- HfZrMoTiO₈ (P222), +1.6% uniaxial strain along [010]: mTASK maximum local spin moment 1.772 μB
- Hf₂CuCo₃ (P6₃/mmc): HISS DOS within ~0.4 eV of EF 0.506 states/eV per atom, spin polarisation near the Fermi level -20.93 %, maximum local spin moment 1.864 μB
- CdSnAsSb (Cc), +2% uniaxial strain along [001]: MACE-MPA-0 (machine-learned potential) strain energy per atom 1.383 meV/atom, uniaxial stress (tension positive) 0.690 GPa
- GaGeTe₃ (P3̄1m): r²SCAN+rVV10 volume per atom 30.0 Å³ per atom
- ordered Cs₀.₅Rb₀.₅NaSe₀.₅S₀.₅ (Amm2): PET-MAD-S 1.6 (machine-learned potential) B0 22 GPa
- Cu₂Ag₇ (P3̄1m), at 6 GPa: r²SCAN volume change -4.637 %
- Sr₃V₂Se₇ (I4/mmm): GGA-PBEsol formation energy per atom -1.18 eV/atom
- BiTe (Fm3̄m), -1.5% biaxial strain in the (001) plane: r²SCAN+D3(BJ) DOS within ~0.2 eV of EF 0.724 states/eV per atom, Fermi velocity averaged over the Fermi surface 12.31 10⁵ m/s, strain energy per atom 6.427 meV/atom, mean in-plane stress σ∥ (positive = tensile) -2.143 GPa
- Zn2InSb2 (Fmm2): sX-LDA DOS within ~0.2 eV of EF 0.256 states/eV per atom
- ordered Ga₀.₆₂₅Al₀.₃₇₅Se₀.₈₇₅S₀.₁₂₅ (P3m1), at 1.5 GPa: DFT-LDA computed lowest direct band-gap energy E_dir 0.779 eV
- CaRu4Sb12 (Im-3): WC (remark: doubtful: the average over energy may be far from the value at the Fermi level itself, and can even change the other way) DOS within ~0.4 eV of EF 0.647 states/eV per atom
- AgLi2IrH6 (P-3m1): DFT-LDA lowest optical phonon frequency at Γ (imaginary shown as negative) -137.0 cm⁻¹
- Zn2PtO4 (Cmmm): r²SCAN (remark: doubtful) directionally averaged hole effective mass (harmonic mean) 1.019 m0
- W₃Si₂ (P4/mbm): HSE volume per atom 14.2 Å³ per atom
- Ca₆SO₂I₆ (P3̄1m): vdW-DF-cx (remark: without LO-TO splitting) top zone-centre optical mode 319 cm⁻¹
- Bi₄SeS₂ (R3̄m): r²SCAN+rVV10 DOS within ~0.2 eV of EF 0.140 states/eV per atom